First-principles data

Q: What does transition-state theory on r²SCAN+rVV10 give for the reaction Si2H6(g) + H* → SiH3* + SiH4(g) (exchange with a surface group; the molecule's Si atom gives one of its own H atoms to the leaving group, and takes the surface's) at a surface Si atom that is rebonded to a step on H-passivated Si(001)-(2×1) with rebonded SB step edges (surface cell area 4.73 nm²) (remark: not checked against measurements)?
A: The log10 of the rate in s⁻¹ per unoccupied site for gas-phase reactant at 1 Torr crossing the barrier at 400 °C is -8.7, the log10 of the rate in s⁻¹ per unoccupied site for gas-phase reactant at 1 Torr crossing the barrier at 600 °C is -6.0, the log10 of the rate in s⁻¹ per unoccupied site for gas-phase reactant at 1 Torr crossing the barrier at 800 °C is -4.3, the log10 of the rate in s⁻¹ per unoccupied site for gas-phase reactant at 1 Torr crossing the barrier at 1000 °C is -3.1, the lg(k/s⁻¹), adsorbed state → TS, at 400 °C is -0.7 and the lg(k/s⁻¹), adsorbed state → TS, at 600 °C is 2.4.

Task: estimate the transition-state theory on HSE06-D3(BJ)//r²SCAN+rVV10 with a ωB97M-V cluster correction result for the etch step (*O)SiCl3 + HF(g) → *OH + SiCl3F(g) (HF breaking the last Si-O back bond; once the site has reacted with 2 HCl) on SiO2 (amorphous, OH surface density 4.1/nm²) (central Si with r(Si–O) = 1.61 Å and r(Si–Cl) = 2.01, 2.03, 2.04 Å before reaction, scissile bond 1.61 Å, A_cell = 1.45 nm²) (remark: r2SCAN+rVV10 missed its lab check on barriers; one patch of a glass that a learned potential made; one site of one small amorphous model; the surface is metastable, as it has a lower form).
Answer: log10 of the forward rate per vacant site (s⁻¹) from the gas at a reactant partial pressure of 1 Torr and 25 °C -12.2, log10 of the forward rate per vacant site (s⁻¹) from the gas at a reactant partial pressure of 1 Torr and 250 °C -6.0, log10 of the forward rate per vacant site (s⁻¹) from the gas at a reactant partial pressure of 1 Torr and 600 °C -2.6, log₁₀[k(25 °C)/s⁻¹] for reaction from the adsorbed complex -11.7, log₁₀[k(250 °C)/s⁻¹] for reaction from the adsorbed complex -1.4 and log₁₀[k(600 °C)/s⁻¹] for reaction from the adsorbed complex 4.1

Q: What does transition-state theory on r²SCAN+rVV10 give for the etch step (*Ge)(*GeH)(*Si)SiH + HF(g) → (*Ge)(*GeH)(*Si)SiF + H2(g) (HF replacing H) on Si0.5Ge0.5(100)-(2×1) with one H per dimer atom (four-coordinate silicon site, initial bond distances 1.49 Å to hydrogen, 2.36 Å to silicon, 2.40 and 2.45 Å to germanium, 1.22 nm² cell) (remark: this method missed its lab check on barriers; one random arrangement of the alloy)?
A: The base-10 logarithm of the forward rate per unoccupied site in s⁻¹, from the gas at 1 Torr, 25 °C is -14.0, the base-10 logarithm of the forward rate per unoccupied site in s⁻¹, from the gas at 1 Torr, 250 °C is -6.6, the base-10 logarithm of the forward rate per unoccupied site in s⁻¹, from the gas at 1 Torr, 600 °C is -2.5, the log10 of the rate coefficient in s⁻¹ for crossing the activation barrier from the adsorbed state, 25 °C is -8.5 and the log10 of the rate coefficient in s⁻¹ for crossing the activation barrier from the adsorbed state, 250 °C is 0.3.

Task: estimate the transition-state theory on rev-vdW-DF2//r²SCAN+rVV10 result for the reaction SiHCl3(g) → SiHCl2* + Cl* (dissociative adsorption; the two halves go to the two atoms of one dimer) at whichever two nearby dimer atoms give the lowest path (bare Ge and bare Ge) on clean Ge(001)-2×1, strained by −3.0% in its plane (2.41 nm² cell) (remark: r2SCAN+rVV10 missed its lab check on barriers).
Answer: log10 of the rate in s⁻¹ per unoccupied site for gas-phase reactant at 1 Torr crossing the barrier at 300 °C -0.6, log10 of the rate in s⁻¹ per unoccupied site for gas-phase reactant at 1 Torr crossing the barrier at 400 °C -0.4, log10 of the rate in s⁻¹ per unoccupied site for gas-phase reactant at 1 Torr crossing the barrier at 500 °C -0.2, lg(k/s⁻¹), adsorbed state → TS, at 300 °C 7.9, lg(k/s⁻¹), adsorbed state → TS, at 400 °C 8.4 and lg(k/s⁻¹), adsorbed state → TS, at 500 °C 8.8